DFT results

Within r2SCAN+rVV10//rev-vdW-DF2, the surface reaction Ru(CH2CHCHCH2)(CO)3(ads) + O(ads) → Ru(CO)3(ads) + CH2CHCHCH2O(ads) on Ru(0001) (remark: the same calculation in rev-vdW-DF2 missed its lab check; the saddle is only one stage's, and another may be higher; a much lower path may exist; DFT didn't follow the whole path) is found to have an activation barrier from the separately adsorbed reactants of 2.96 eV.
the surface reaction MoOCl3(ads) + Al(ads) → MoOCl2(ads) + AlCl(ads) on Mo(110) was studied in optB88-vdW//rev-vdW-DF2 (remark: the same calculation in rev-vdW-DF2 missed its lab check; the saddle is mainly another motion than the bond's breaking; further bonds break past the saddle), where its activation barrier from the separately adsorbed reactants equals 0.47 eV.